Calculated properties

Task: estimate the HSE06 hybrid DFT result for Ag3CaGa [No. 107] (cell parameters taken from BaAg3Ga).
Answer: electronic density of states near the Fermi level (within about 0.2 eV) 0.402 states/eV per atom

Q: What does DFT-LDA give for Cu5Pt3 [No. 166] (remark: doubtful)?
A: The electronic density of states near the Fermi level (within about 0.2 eV) is 0.473 states/eV per atom.

Task: estimate the optB86b-vdW result for Ge3Pb [No. 160] (cell parameters taken from SnGe3).
Answer: electronic density of states near the Fermi level (within about 0.2 eV) 0.134 states/eV per atom

Q: What does HSE06 hybrid DFT give for Ni5Ti [No. 65] (uniaxial strain ε = -1% along [001])?
A: The electronic density of states near the Fermi level (within about 0.2 eV) is 0.465 states/eV per atom, the strain energy E_s is 0.610 meV/atom and the uniaxial stress σ (positive in tension) is -1.688 GPa.

Q: What does HSE06 hybrid DFT give for CaIrMnSi2 [No. 119]?
A: The electronic density of states near the Fermi level (within about 0.2 eV) is 0.340 states/eV per atom, the spin polarization around the Fermi energy is 16.83 % and the maximum spin magnetic moment on a single atom is 3.703 μ_B.

Q: What does r2SCAN meta-GGA give for O4ScW [No. 65] (remark: doubtful: the cells may be in different spin or electronic states, so their differences needn't come from the stated change)?
A: The electronic density of states near the Fermi level (within about 0.2 eV) is 0.279 states/eV per atom.

Q: What does HSE06 hybrid DFT give for AuGaLaMg [No. 216] (remark: doubtful)?
A: The electronic density of states near the Fermi level (within about 0.2 eV) is 0.383 states/eV per atom.

Task: estimate the r2SCAN meta-GGA result for orthorhombic Cu2GeSe3 [No. 44] (ε_biax = +1% in the (010) plane).
Answer: electronic density of states near the Fermi level (within about 0.2 eV) 0.143 states/eV per atom, strain energy E_s 1.698 meV/atom and half-trace of the in-plane stress tensor (compression negative) 1.243 GPa

Task: estimate the r2SCAN+SOC result for As2Ga3InSb2 [No. 160].
Answer: electronic density of states near the Fermi level (within about 0.2 eV) 0.016 states/eV per atom

Q: What does BLYP give for AlGe2PdSr [No. 119]?
A: The electronic density of states near the Fermi level (within about 0.2 eV) is 0.278 states/eV per atom.

Q: What does HSE06 hybrid DFT give for CuSr2Zn [No. 38]?
A: The electronic density of states near the Fermi level (within about 0.2 eV) is 0.571 states/eV per atom and the Fermi-surface average of v_F is 4.950 10⁵ m/s.

Q: What does AM05 give for Fe5MnP [No. 123] (remark: doubtful)?
A: The electronic density of states near the Fermi level (within about 0.2 eV) is 1.022 states/eV per atom, the spin polarization around the Fermi energy is -28.71 % and the maximum spin magnetic moment on a single atom is 2.235 μ_B.

Q: What does MN15-L give for Mo2Ru [No. 123]?
A: The electronic density of states near the Fermi level (within about 0.2 eV) is 1.232 states/eV per atom.

Task: estimate the DFT (PBEsol) result for LiMg2Zr [No. 123] (cell parameters taken from Mg2ZrCu).
Answer: electronic density of states near the Fermi level (within about 0.2 eV) 0.738 states/eV per atom, Fermi-surface average of v_F 4.424 10⁵ m/s, free-carrier plasma energy averaged over all directions 5.193 eV, in-plane Drude plasma frequency 5.814 eV, ω_p ∥ c 3.644 eV and orientation-averaged ρλ product 9.915 10⁻¹⁶ Ω m²

Q: What does HSE06 hybrid DFT give for NiAuAgIn [I-4m2]?
A: The electronic density of states near the Fermi level (within about 0.2 eV) is 0.375 states/eV per atom, the Fermi-surface average of v_F is 8.905 10⁵ m/s, the Voigt–Reuss–Hill shear modulus is 24.59 GPa, the aggregate Young's modulus Y (VRH) is 69.16 GPa, the single-crystal elastic constant C11 is 135.6 GPa and the single-crystal elastic constant C12 is 110.6 GPa.

Q: What does PBEsol+SOC give for ScRh3B2 [P6/mmm] (on the lattice of YRh3B2)?
A: The electronic density of states near the Fermi level (within about 0.2 eV) is 0.422 states/eV per atom.